gaseous Cr(CO)4(NMe3), name: tetracarbonyl(trimethylamine)chromium; ωB97X-D3(BJ); largest C–Cr–N bond angle: 162 degrees